First-principles data

Calculations on a W atom (in C8H20N3W; bonded to 3 N, and to N of the surface) of the adsorbed product of the step N-W(NtBu)2(NMe2)* + NH3 → N-W(NtBu)2(NH2)* + HNMe2 (earlier: W(NtBu)2(NMe2)2 binds at N-H and loses NMe2 as HNMe2) on β-Si3N4(0001) termination carrying 6.0 NH2 + 6.0 NH per nm² (surface concentration Γ = 0.67 nm⁻²) with PBEsol ΔSCF on r2SCAN+rVV10 geometries (remark: not checked against measurements; the product may have lower forms; less sure for a transition metal in a compound) yield a core-level W 4f7/2 binding-energy shift (relative to W bonded to 4 N in gaseous W(NtBu)2(NMe2)2) of -0.70 eV.